{"formula": "ordered CdSe₀.₂₅Te₀.₇₅", "sg": "P3m1, No. 156", "xc": "SevenNet-l3i5 (machine-learned potential)", "heat of formation [eV atom⁻¹]": -0.5}
{"formula": "YScAlN₃", "sg": "I4mm, No. 107", "xc": "PET-OMat-S (machine-learned potential)", "heat of formation [eV atom⁻¹]": -1.4}
{"formula": "ordered Ge₀.₅Si₀.₅O₂", "sg": "P3̄m1, No. 164", "xc": "DFT-PBEsol", "remark": "doubtful: it includes the strain energy of another functional's geometry", "heat of formation [eV atom⁻¹]": -2.1}
{"formula": "ordered BaZr₀.₅Ti₀.₅Te₃", "sg": "P3̄m1, No. 164", "xc": "DFT-PBE", "remark": "doubtful: it includes the strain energy of another functional's geometry", "heat of formation [eV atom⁻¹]": -1.1}